SiGe2C (P-4m2), Ga substituting for Si, 1 in 8 / rSCAN / electronic density of states near the Fermi level (within about 0.4 eV) 0.136 states/eV per atom